crystal	space group	case	theory	remark	result	experimental value
In3Al2P4Sb	Cm	(010) surface, 4.1 Å film	SCAN	-	calculated energy gap 1.91 eV	-
rock-salt barium monosulfide	-	nitrogen-for-sulfur substitution, 12.5% N-doped	PBE	-	total spin magnetic moment of the cell 1 μB	-
LaY3Al4O12	Im-3m	-	LDA	-	effective mass of electrons 0.48 m0	-
rock-salt magnesium selenide	Fm-3m, cubic	(001) slab, d<sub>slab</sub> = 5.4 Å	r2SCAN	-	avg. NN distance r<sub>NN</sub> 2.631 Å; slab thickness between the outermost nuclei 3.013 Å; minimum interatomic distance 2.631 Å	-
Al<sub>2</sub>PAs	Cm, monoclinic	neutral missing arsenic atom (site 3 of 3), calculated in a cell of 48 atoms	PBEsol	-	average outward breathing displacement of the defect's nearest neighbours -0.276 Å; maximum atomic displacement in the host lattice 0.378 Å	-
MoW<sub>2</sub>S<sub>5</sub>Te	Cm, monoclinic	neutral missing sulfur atom (site 2 of 5), calculated in a cell of 27 atoms	r²SCAN+D3(BJ)	-	average outward breathing displacement of the defect's nearest neighbours -0.015 Å; maximum atomic displacement in the host lattice 0.073 Å	-
magnesium palladium oxide Mg<sub>2</sub>Pd<sub>3</sub>O<sub>8</sub>	P6<sub>3</sub>mc, hexagonal	-	PBEsol0	-	calculated largest E<sub>g</sub> near the Fermi energy 3.241 eV; calculated gap between the highest occupied and lowest unoccupied levels 3.241 eV	-
Ni<sub>2</sub>Co<sub>2</sub>SiGe	Pm, monoclinic	neutral cobalt-on-germanium antisite defect (next to 6 Co and 4 Ni), 24-site supercell, all Δμ = 0 relative to the elemental phases	r2SCAN	doubtful: it includes the strain energy of another functional's geometry	ΔE<sub>f</sub> 0.84 eV	-
GaAl	Aem2	(100) surface, 4.6 Å film	r²SCAN+D3(BJ)	-	WF 4.47 eV	-
Hg<sub>4</sub>STe<sub>3</sub>	Pmm2, orthorhombic	neutral interstitial hydrogen atom, 32-site supercell, all Δμ = 0 relative to the elemental phases	PET-OMAD-S (machine-learned potential)	-	ΔE<sub>f</sub> 0.14 eV	-
indium aluminum oxide InAlO<sub>3</sub>	R32, rhombohedral	-	PBEsol	-	crystallographic density D<sub>x</sub> 5.951 g/cc; avg. NN distance r<sub>NN</sub> 1.973 Å; lattice parameter a 5.192 Å; unit-cell edge length c 13.61 Å; average distance between In and its 6 nearest neighbours 2.181 Å	-
Sn<sub>3</sub>Ge<sub>3</sub>SeS<sub>2</sub>Te<sub>3</sub>	Cm, monoclinic	-	PBE	doubtful: it includes the strain energy of another functional's geometry	formation energy per atom -0.23 eV per atom	-
Be<sub>2</sub>CaAsP	C2/m, monoclinic	-	PBE	-	average distance between P and its 4 nearest neighbours 2.251 Å; average distance between As and its 4 nearest neighbours 2.324 Å	-
Nb-W compound NbW	Cmmm, orthorhombic	(010) slab, d<sub>slab</sub> = 9.0 Å	PBE	-	average DOS within approximately ±0.2 eV of the Fermi level 0.838 states/eV per atom	-
indium gallium aluminum phosphide InGaAlP<sub>3</sub>	P3m1, trigonal	(11-20) slab, d<sub>slab</sub> = 6.0 Å	PBE0@PBE	-	calculated lowest direct bandgap 2.138 eV	-
nickel	-	(001) slab, d<sub>slab</sub> = 6.9 Å	PBEsol	-	WF 5.04 eV	work function = 5.22 eV ((001) face)
ZrGeSi	Fdd2, orthorhombic	(010) slab, d<sub>slab</sub> = 9.1 Å	PBEsol	-	WF 3.56 eV	-
As<sub>2</sub>Se<sub>2</sub>S	-	free-standing 2D crystal	revTPSS	-	EA 3.67 eV	-
HfPtS4	P2/m	sheet, 1 layer	r²SCAN+D3(BJ)	doubtful: the cell's symmetry or starting geometry may have kept it from a lower structure	EA 5.23 eV	-
zirconium molybdenum nitride ZrMoN<sub>2</sub>	P-6m2, hexagonal	-	PET-OMAD-S (machine-learned potential)	-	volume per atom 10.7 Å3/atom	-
L10 NiFe	P4/mmm, tetragonal	(110) slab, d<sub>slab</sub> = 5.2 Å	MEAM (force field)	-	surface formation energy 2.09 J m-2	-
GST225	Cm, monoclinic	(010) slab, d<sub>slab</sub> = 12.0 Å	optB88-vdW	-	EA 4.18 eV	-
hafnium tantalum carbide HfTaC<sub>2</sub>	R-3m, rhombohedral	(10-10) slab, d<sub>slab</sub> = 3.7 Å	PBE	-	average DOS within approximately ±0.2 eV of the Fermi level 0.332 states/eV per atom	-
NaPt3B	P6/mmm	neutral Na vacancy (14-fold site), 30-atom cell	r2SCAN	-	average DOS within approximately ±0.4 eV of the Fermi level 0.282 states/eV per atom	-